Simulation summary

According to r2SCAN ΔSCF, F substituting for O (FO) in alpha-quartz GeO2 (charge -1, atom: F with 1 Ge at 1.88 Å, part of the defect) (remark: such values missed their lab check, which had only other elements) has a core-level F 1s binding-energy shift (relative to F on O's site at charge +1) of -5.04 eV, an initial-state part of the F 1s shift (relative to F on O's site at charge +1) of -4.83 eV and a final-state (screening) part of the F 1s shift (relative to F on O's site at charge +1) of -0.21 eV.
According to PBEsol ΔSCF on r2SCAN+rVV10 geometries, an F atom (bonded to C; one of 2 alike) of intact adsorbed CF2 on clean Si(100)-p(2×2) with buckled dimers (areal coverage of 0.85 per square nanometer) (remark: not checked against measurements) has a core-level F 1s binding-energy shift (relative to F bonded to C in gaseous CF2) of -4.36 eV.
At the HSE06 ΔSCF on r2SCAN geometries level, F on O's site next to interstitial F in monoclinic ZrO2 in P21/c (charge 0, on the O site with 3 Zr at 2.05 to 2.16 Å, atom: F with 1 F at 2.24 Å, 3 Zr at 2.27 to 2.44 Å and 7 O at 2.39 to 2.87 Å, part of the defect) (remark: such values missed their lab check, which had only other elements) shows a core-level F 1s binding-energy shift (relative to F on O's site at charge +1) of -1.68 eV.
At the r2SCAN ΔSCF on r2SCAN+rVV10 geometries level, an F atom (bonded to Al of the surface) of reacted CF2 (split into CF (on Al and N) and F (on Al)) on bare AlN(10-10) (coverage 1.08 per nm²) (remark: not checked against measurements; other products may be lower) shows a core-level F 1s binding-energy shift (relative to F bonded to C in gaseous CF2) of -6.36 eV, an initial-state part of the F 1s shift (relative to F bonded to C in gaseous CF2) of -4.68 eV and a final-state (screening) part of the F 1s shift (relative to F bonded to C in gaseous CF2) of -1.68 eV.
According to PBEsol ΔSCF on r2SCAN+rVV10 geometries, an F atom (bonded to B; one of 2 alike) of intact adsorbed BF3 on amorphous SiO2 with a surface OH density of 4.1 nm⁻² (areal coverage of 0.69 per square nanometer) (remark: not checked against measurements; one small patch, and a learned potential made the glass; the surface is metastable, as it has a lower form; at best metastable, as a reacted form is lower) has a core-level F 1s binding-energy shift (relative to F bonded to B in gaseous BF3) of -2.58 eV.
At the PBEsol ΔSCF on r2SCAN+rVV10 geometries level, an F atom (bonded to 2 W of the surface) of adsorbed atomic F on bare W(110) (coverage 0.88 per nm²) (remark: not checked against measurements) shows a core-level F 1s binding-energy shift (relative to F bonded to H in gaseous HF, after adding the adsorbate-free surface's work function) of -5.03 eV.
At the PBEsol ΔSCF on r2SCAN+rVV10 geometries level, an F atom (bonded to 2 Al of the surface) of reacted SF6 (split into F3S (on Ni) and 3 × F (on Al)) on bare NiAl(110) surface (areal coverage of 1.08 per square nanometer) (remark: not checked against measurements; other products may be lower) shows a core-level F 1s binding-energy shift (relative to F bonded to S in gaseous SF6, after adding the adsorbate-free surface's work function) of -5.14 eV.
At the PBEsol ΔSCF on r2SCAN+rVV10 geometries level, an F atom (in F4Mo; bonded to Mo) of reacted MoF6 (split into F4Mo (on Mo) and 2 × F (on Mo)) on pristine Mo(110) (areal coverage of 0.89 per square nanometer) (remark: not checked against measurements; other products may be lower) shows a core-level F 1s binding-energy shift (relative to F bonded to Mo in gaseous MoF6, after adding the adsorbate-free surface's work function) of -4.44 eV.
At the PBEsol ΔSCF on r2SCAN geometries level, a F–F defect pair (FO–FO) in HfZrO4 in Pc (polar orthorhombic phase, Hf and Zr in alternate (001) planes, charge -2, on the O site with 2 Zr at 2.04 to 2.16 Å and 1 Hf at 2.13 Å and the O site with 2 Zr at 2.03 to 2.16 Å and 1 Hf at 2.13 Å, atom: F with 1 Hf at 2.16 Å, 2 Zr at 2.20 to 2.37 Å, 4 O at 2.52 to 2.75 Å and 1 F at 2.53 Å, part of the defect) (remark: such values missed their lab check, which had only other elements) shows a core-level F 1s binding-energy shift (relative to F on O's site at charge +1) of -0.72 eV.
According to r2SCAN ΔSCF on r2SCAN+rVV10 geometries, an F atom (in F2S; bonded to S; one of 2 alike) of reacted SF4 (split into F2OS (with O from the slab, on Ir) and 2 × F (on Ir)) on Ir(111) with a quarter monolayer of O adsorbed at fcc hollows in a (2×2) pattern (areal coverage of 0.98 per square nanometer) (remark: not checked against measurements; other products may be lower) has a core-level F 1s binding-energy shift (relative to F bonded to S in gaseous SF4, the mean over its unlike such atoms, after adding the adsorbate-free surface's work function) of -2.34 eV, an initial-state part of the F 1s shift (relative to F bonded to S in gaseous SF4, the mean over its unlike such atoms, after adding the adsorbate-free surface's work function) of 0.47 eV and a final-state (screening) part of the F 1s shift (relative to F bonded to S in gaseous SF4, the mean over its unlike such atoms, after adding the adsorbate-free surface's work function) of -2.81 eV.
At the r2SCAN ΔSCF on r2SCAN+rVV10 geometries level, an F atom (in F4H2NW; bonded to W) of the adsorbed product of the step N-WF5* + NH3 → N-WF4(NH2)* + HF (earlier: WF6 binds at N-H and loses F as HF) on Si3N4(0001) (β phase, NH2: 6.0 nm⁻², NH: 6.0 nm⁻²) (areal coverage of 0.67 per square nanometer) (remark: not checked against measurements; the product may have lower forms) shows a core-level F 1s binding-energy shift (relative to F bonded to W in gaseous WF6) of -6.03 eV, an initial-state part of the F 1s shift (relative to F bonded to W in gaseous WF6) of -4.87 eV and a final-state (screening) part of the F 1s shift (relative to F bonded to W in gaseous WF6) of -1.16 eV.
According to PBEsol ΔSCF on r2SCAN+rVV10 geometries, an F atom (in F5Mo; bonded to Mo, and to Ti of the surface; one of 2 alike) of reacted MoF6 (split into F5Mo (on O and Ti) and F (on Ti)) on bare (101) surface of anatase TiO2 (areal coverage of 0.86 per square nanometer) (remark: not checked against measurements; other products may be lower) has a core-level F 1s binding-energy shift (relative to F bonded to Mo in gaseous MoF6) of -2.35 eV.
At the HSE06 ΔSCF on r2SCAN+rVV10 geometries level, an F atom (bonded to 3 Hf of the surface) of reacted WF6 (split into F5W (on Hf and O) and F (on Hf)) on bare monoclinic HfO2(-111) (coverage 0.76 per nm²) (remark: not checked against measurements; other products may be lower) shows a core-level F 1s binding-energy shift (relative to F bonded to W in gaseous WF6) of -2.92 eV.
At the PBEsol ΔSCF on r2SCAN+rVV10 geometries level, an F atom (bonded to Ti of the surface; one of 2 alike) of reacted F2 (split into 2 × F (on Ti)) on O-terminated TiN(111) (1 ML of O on the sites of the next N layer, with H on one third of the O atoms) (areal coverage of 1.08 per square nanometer) (remark: not checked against measurements; an idealized termination; other products may be lower) shows a core-level F 1s binding-energy shift (relative to F bonded to F in gaseous F2, after adding the adsorbate-free surface's work function) of -8.57 eV.
At the HSE06 ΔSCF on r2SCAN+rVV10 geometries level, an F atom (bonded to Al of the surface) of intact adsorbed SF4 on amorphous Al2O3 with a surface OH density of 7.2 nm⁻² (areal coverage of 0.90 per square nanometer) (remark: not checked against measurements; one small patch, and a learned potential made the glass; the surface is metastable, as it has a lower form; partly dissociated, with a bond stretched by over 18%; at best metastable, as a reacted form is lower) shows a core-level F 1s binding-energy shift (relative to F bonded to S in gaseous SF4, 1.66 Å from its heavy neighbour) of -2.15 eV.
At the PBEsol ΔSCF on r2SCAN+rVV10 geometries level, an F atom (in F5Mo; bonded to Mo, and to Si of the surface; one of 2 alike) of reacted MoF6 (split into F4Mo (on Ni and Si) and 2 × F (on Si)) on NiSi(010) (clean surface, Pnma indexing, b = shortest axis) (areal coverage of 0.89 per square nanometer) (remark: not checked against measurements; the thin slab distorts; the surface is metastable, as it has a lower form; other products may be lower) shows a core-level F 1s binding-energy shift (relative to F bonded to Mo in gaseous MoF6, after adding the adsorbate-free surface's work function) of -3.24 eV.
At the PBEsol ΔSCF on r2SCAN+rVV10 geometries level, an F atom (in F5W; bonded to W, and to Ru of the surface; F-W 2.04 Å, F-surface Ru 2.27 Å; one of 2 alike) of the adsorbed product of the step WF6 → WF5* + F* on pristine Ru(0001) (areal coverage of 0.99 per square nanometer) (remark: not checked against measurements; the product may have lower forms) shows a core-level F 1s binding-energy shift (relative to F bonded to W in gaseous WF6, after adding the adsorbate-free surface's work function) of -4.45 eV.
At the PBEsol ΔSCF on r2SCAN geometries level, a F–vacancy defect pair (FO–VMg) in MgO (charge -1, atom: F with 5 Mg at 2.06 to 2.18 Å, part of the defect) (remark: such values missed their lab check, which had only other elements) shows a core-level F 1s binding-energy shift (relative to F on O's site at charge +1) of -1.21 eV.
At the r2SCAN ΔSCF level, interstitial F next to interstitial F in InGaZnO4 in P2/m (Ga and Zn ordered in rows, charge -2, on the O site with 2 Ga at 1.90 Å and 2 Zn at 1.99 to 2.34 Å, atom: F with 2 Ga at 1.91 to 1.96 Å, 1 Zn at 2.23 Å and 3 O at 2.41 to 2.46 Å, part of the defect) (remark: such values missed their lab check, which had only other elements) shows a core-level F 1s binding-energy shift (relative to F on O's site at charge +1) of -1.86 eV, an initial-state part of the F 1s shift (relative to F on O's site at charge +1) of -2.29 eV and a final-state (screening) part of the F 1s shift (relative to F on O's site at charge +1) of 0.43 eV.
At the r2SCAN ΔSCF on r2SCAN+rVV10 geometries level, an F atom (bonded to C; one of 3 alike) of intact adsorbed CF3COOH on pristine Rh(111) (areal coverage of 1.01 per square nanometer) (remark: not checked against measurements) shows a core-level F 1s binding-energy shift (relative to F bonded to C in gaseous CF3COOH, after adding the adsorbate-free surface's work function) of -2.41 eV, an initial-state part of the F 1s shift (relative to F bonded to C in gaseous CF3COOH, after adding the adsorbate-free surface's work function) of -0.28 eV and a final-state (screening) part of the F 1s shift (relative to F bonded to C in gaseous CF3COOH, after adding the adsorbate-free surface's work function) of -2.13 eV.
At the PBEsol ΔSCF on r2SCAN geometries level, F substituting for C (FC) in 4H-SiC in P63mc (4H polytype, charge +3, on the C site with 4 Si at 1.88 to 1.90 Å, atom: F with 4 Si at 1.88 to 2.33 Å, part of the defect) (remark: such values missed their lab check, which had only other elements) shows a core-level F 1s binding-energy shift (relative to F on C's site at charge +1) of 0.75 eV.
At the RPBE ΔSCF on r2SCAN+rVV10 geometries level, an F atom (bonded to Ta, and to Ru of the surface; one of 2 alike) of intact adsorbed TaF5 on bare RuAl(110) surface (areal coverage of 1.00 per square nanometer) (remark: not checked against measurements) shows a core-level F 1s binding-energy shift (relative to F bonded to Ta in gaseous TaF5, 1.88 Å from its heavy neighbour, after adding the adsorbate-free surface's work function) of -3.46 eV.
At the RPBE ΔSCF on r2SCAN+rVV10 geometries level, an F atom (bonded to Ti of the surface; one of 3 alike) of reacted SF6 (split into F3S (on Si) and 3 × F (on Ti)) on pristine (001) facet of C54-type TiSi2 (areal coverage of 0.64 per square nanometer) (remark: not checked against measurements; the thin slab distorts; the surface is metastable, as it has a lower form; other products may be lower) shows a core-level F 1s binding-energy shift (relative to F bonded to S in gaseous SF6, after adding the adsorbate-free surface's work function) of -7.17 eV.
According to r2SCAN ΔSCF, an Al–F defect pair (AlSn–FO) in tetragonal rutile SnO2 (charge 0, atom: F with 2 Sn at 2.17 Å, 1 Al at 2.25 Å and 5 O at 2.62 to 2.80 Å, part of the defect) (remark: such values missed their lab check, which had only other elements) has a core-level F 1s binding-energy shift (relative to F on O's site at charge +1) of -0.86 eV, an initial-state part of the F 1s shift (relative to F on O's site at charge +1) of -0.88 eV and a final-state (screening) part of the F 1s shift (relative to F on O's site at charge +1) of 0.02 eV.